Calculations on tetragonal AsBiO$_4$ (No. 141) with r²SCAN yield a mean sound velocity (Debye average) of 2.48 km/s, a max. P-wave velocity V$_P$ over all directions of 6.58 km/s, a minimum acoustic velocity v$_{min}$ over all propagation directions of 1.16 km/s, an acoustic impedance Z (polycrystal) of 33.9 MRayl and a Cahill's glass limit of the phonon thermal conductivity at 300 K of 0.82 W/m·K.